Calculated properties

purple plague (AuAl2) (Fm-3m) / WC / N(E) within ~0.2 eV of EF 0.306 states/eV per atom / mean Fermi speed 10.94 10⁵ m/s
LiNiO2 (P4/mmm) / LDA+U / N(E) within ~0.2 eV of EF 0.406 states/eV per atom / mean Fermi speed 4.139 10⁵ m/s